Compound & Symmetry & Method & Result \\
\hline
Tl2Fe(SeO3)2 & C2/m & r2SCAN+U+rVV10 & in-plane effective electron mass m*e,∥ 0.55 m₀; density-of-states mass of conduction electrons 0.81 m₀; effective density of states at the conduction band edge at room temperature 1.8e+19 cm⁻³; energy of the next same-spin conduction band above the lowest conduction band 1.27 eV; hole effective mass 18 m₀; intralayer hole effective mass 13 m₀ \\
C7H4AgNO5 & P21/c & r2SCAN+rVV10 & in-plane effective electron mass m*e,∥ 2.1 m₀; density-of-states mass of conduction electrons 2.1 m₀; effective density of states at the conduction band edge at room temperature 7.4e+19 cm⁻³; energy distance from the lowest conduction band to the next 0.00 eV; hole effective mass 4.2 m₀; intralayer hole effective mass 2.9 m₀ \\